Compound & Functional & Result \\
\hline
CuGaSe$_{2}$(101) (I$\bar{4}$2d) deposited on Si(111) (Fd$\bar{3}$m), fit 2 & r2SCAN+rVV10 & d$_{min}$ (film–substrate) 2.26 Å \\
Sc$_{3}$InN(100) (Pm$\bar{3}$m) deposited on NiSi$_{3}$P$_{4}$(100) (I$\bar{4}$2m) & r2SCAN+rVV10 & d$_{min}$ (film–substrate) 2.48 Å; interface dipole -1.77 eV \\
AlO$_{2}$H(100) (Pnma) deposited on Si(100) (Fd$\bar{3}$m), fit 2 & r2SCAN+rVV10 & d$_{min}$ (film–substrate) 1.87 Å; interface dipole -1.50 eV \\
SrHg(100) (Pm$\bar{3}$m) deposited on LaAlO$_{3}$(100) (Pm$\bar{3}$m), fit 3 & r2SCAN+rVV10 & d$_{min}$ (film–substrate) 2.63 Å; interface dipole 0.251 eV \\
Fd-3m TiW(111) [bcc (111)] on R-3m RbHoS2(0001), fit 2 & r2SCAN+rVV10 & d$_{min}$ (film–substrate) 3.50 Å; interface dipole 1.67 eV \\
Mo$_{2}$N(100) (I4$_{1}$/amd) deposited on La$_{2}$O$_{2}$Te(102) (I4/mmm) & r2SCAN+rVV10 & d$_{min}$ (film–substrate) 2.03 Å; interface dipole 1.77 eV \\
Fm-3m Au(111) on Pm-3m Mg3NF3(100), fit 2 & r2SCAN+rVV10 & d$_{min}$ (film–substrate) 2.44 Å; interface dipole 1.50 eV \\
Mg(0001) (P6$_{3}$/mmc) deposited on Lu$_{2}$Si$_{2}$O$_{7}$(110) (C2/m) & r2SCAN+rVV10 & d$_{min}$ (film–substrate) 2.06 Å; interface dipole 0.965 eV \\
SnTe(100) (Fm$\bar{3}$m) deposited on SiO$_{2}$(10$\bar{1}$1) (P3$_{2}$21), fit 2 & r2SCAN+rVV10 & d$_{min}$ (film–substrate) 2.04 Å \\
Nb$_{3}$Au(110) (Pm$\bar{3}$n) deposited on LaSb$_{5}$O$_{12}$(10$\bar{1}$4) (R$\bar{3}$m) & r2SCAN+rVV10 & d$_{min}$ (film–substrate) 1.88 Å \\
Pnma PdSi(101) on Fm-3m CaO(100) & r2SCAN+rVV10 & d$_{min}$ (film–substrate) 1.75 Å; interface dipole 2.36 eV \\
Fm-3m AcH2(111) on F-43m GaAs(111)B, fit 2 & r2SCAN+rVV10 & d$_{min}$ (film–substrate) 3.17 Å; interface dipole -2.97 eV \\